- BeCdZnSe3 (Imm2), -3.6% uniaxial strain along [010]: DD-r²SCANH theoretical bandgap 2.55 eV
- Ga<sub>2</sub>SSe<sub>2</sub> (Cc): HSE06 theoretical bandgap 2.64 eV
- ZrSeS (P-4m2), on the lattice of TiSeS: HSE06 theoretical bandgap 0.00 eV [measured: ZrSeS (P-3m1): band gap 1.46 eV (single crystal, n-type, approximate)]
- Y2Mn2Ga2C (C2/m): HSE06 theoretical bandgap 0.00 eV
- SrIn<sub>2</sub>O<sub>4</sub> (strontium indate) (C2/m): HSE06+D3(BJ) theoretical bandgap 2.23 eV [measured: SrIn2O4 (tunnel structure, Pnma): band gap 3.6 eV]
- Zr<sub>4</sub>Mg<sub>5</sub> (I4/mmm), -1% isotropic strain within the (110) plane: r²SCAN+D3(BJ) theoretical bandgap 0.00 eV
- monoclinic barium bismuthate (C2/m), ε_[001] = +3%, uniaxial: HSE06 theoretical bandgap 0.95 eV
- NiTmGe (P6<sub>3</sub>/mmc), fixed TmAuGe cell: PBEsol+DMFT (remark: 4f levels left out) theoretical bandgap 0.00 eV